Computed values

formula; space group; system; functional; calculated Eg^dir (G0W0, no excitonic effects) [eV]
Cl3Y; R-3c; gap: G0W0; G0W0 from r2SCAN; 7.82
H3InO4Sr2; R3m; gap: G0W0; G0W0 from r2SCAN; 3.19
KO2Sb; C2/c; gap: G0W0; G0W0 from r2SCAN; 3.65
NaMgScTeSe2; Imm2; -; G0W0 from r2SCAN; 2.12
rhombohedral BaBiO3; R-3; -; G0W0 from r2SCAN; 1.83
CaCl6Cs2Ge; Fm-3m; gap: G0W0; G0W0 from r2SCAN; 6.02
Ca7Cl28Ge4; P-1; -; G0W0 from r2SCAN; 6.92
HfTi2SnO7; Cm; gap: G0W0; G0W0 from r2SCAN; 3.42